r2SCAN predicts that Zr on Ge's site in diamond-cubic Ge (space group Fd-3m) (neutral, Zr relaxed off the site) has a Zr off-site displacement Δr of 0.92 Å.

binary-encounter-Bethe (BEB) theory on Hartree-Fock orbitals with an ωB97M-V threshold predicts that gaseous MnS2 (name: manganese disulfide) (remark: not checked against measurements; its ionization threshold is unsure; Hartree-Fock's electronic state may differ from DFT's; spin-contaminated) has a total electron ionization cross section at 70 eV of 10.5 Å², a total electron ionization cross section at 100 eV of 9.86 Å², a total electron ionization cross section at 200 eV of 7.60 Å², a total electron ionization cross section at 500 eV of 4.45 Å² and a total electron ionization cross section at 1000 eV of 2.71 Å².

RPBE//r2SCAN+rVV10 gives the etch step (*N)3Si(NH2) + H2O(g) → (*N)3Si(OH) + NH3(g) (H2O replacing NH2) on a-Si$_3$N$_4$ with 4.3 NH$_2$/nm² and 4.3 NH/nm² (reaction site: Si, initial bonds to N: 1.73, 1.73, 1.79 and 1.79 Å, bond broken: 1.73 Å, cell area: 1.16 nm²) (remark: not checked against measurements; its edge-sharing tetrahedra may be unusually reactive; one patch of a glass that a learned potential made; one site of one small amorphous model; the surface is metastable, as it has a lower form) a ΔE (separated reactants → separated products) of -0.60 eV, an energy change on forming the adsorbed products from the separated reactants of -0.56 eV and an energy required to desorb the volatile reaction product of -0.04 eV.

rev-vdW-DF2//r2SCAN+rVV10 gives GaMe adsorbed on α-cristobalite SiO2(101) with 4.9 single silanols per nm² (coverage 0.61 per nm², reacted: split into GaOH (with OH from the surface, unbound) and CH3 (on Si), 1 Ga-C bond opened) (remark: the same calculation in r2SCAN+rVV10 missed its lab check; other products may be lower) a reactive adsorption energy E$_{ads}$ vs. gas-phase adsorbate (more negative = stronger binding) of -1.11 eV.

HISS gives a Si dangling bond (backed by three Si, a model of the Pb1 centre) near the interface of Si$_4$O$_5$N$_2$ layer on Si(001) (1.0 Å into the Si from interface 2, total charge +1, reaction: Si-H + H in a bond of the channel → bare Si + H2) (remark: one path at one site in one model; the H2 is bound to the site; the same calculation in HSE06 missed its lab check) a transition-state energy E$_{TS}$ referenced to an isolated neutral DB, H$_2$(g) and a hole at the silicon valence band edge of 0.37 eV and an E$_{FS}$ relative to isolated DB⁰ + H$_2$(g) + h⁺ at the Si VBM of -0.21 eV.

scalar-relativistic LDA predicts that a free pair of neutral neon and aluminum atoms (head-on impact, CM-frame energies, lowest electronic state obtained) (remark: not checked against measurements) has a distance of closest approach r$_0$ at E = 1 eV of 1.795 Å, a distance of closest approach r$_0$ at E = 3 eV of 1.499 Å, a distance of closest approach r$_0$ at E = 10 eV of 1.221 Å, a distance of closest approach r$_0$ at E = 30 eV of 1.000 Å, a distance of closest approach r$_0$ at E = 100 eV of 0.773 Å and a distance of closest approach r$_0$ at E = 300 eV of 0.532 Å.

a mean-field microkinetic model on RPBE//rev-vdW-DF2 (worse than guessing on published processes) gives thermal ALD of RuSi on Ru/Si-terminated CsCl-type RuSi(110) from Ru(acac)2(CO)2, then SiH2I2 (doses: 10 Pa for 2 s then 100 Pa for 10 s, with 5 s purges, acac: acetylacetonate) (remark: this model missed its lab check; the model has no sink for the precursor's carbon, so any that stays limits growth; saturation is unsure, as dense layers rebuild the surface; no growth of RuSi; that may be false, as this functional puts deposition too far uphill) a net Ru deposition per ALD cycle at 100 °C of 0.00 atoms/nm², a net Si deposition per ALD cycle at 100 °C of 0.00 atoms/nm², a net Ru deposition per ALD cycle at 200 °C of 0.00 atoms/nm², a net Si deposition per ALD cycle at 200 °C of 0.00 atoms/nm², a net Ru deposition per ALD cycle at 300 °C of 0.00 atoms/nm² and a net Si deposition per ALD cycle at 300 °C of 0.00 atoms/nm².

PBE0-D3(BJ)//ωB97X-D3(BJ) predicts that the gas-phase dissociative electron attachment e⁻ + Al(OMe)3 → Al(OMe)2⁻ + OCH3 (remark: not checked against measurements) has a thermochemical reaction threshold ΔE(0 K) of 3.18 eV.